zero-bias MIM junction of FE ZrO2(001) (Pca2_1) with Mo(110) on both sides, 8 cation planes thick, bcc Mo strained to fit the film, abrupt single-domain model, polarization counted from cubic fluorite, with 1 O removed for each outermost cation at its top interface; r²SCAN+rVV10 (remark: not checked against measurements; an energy is sensitive to the k-mesh); energy difference between polarization states (up minus down) 0.27 J/m²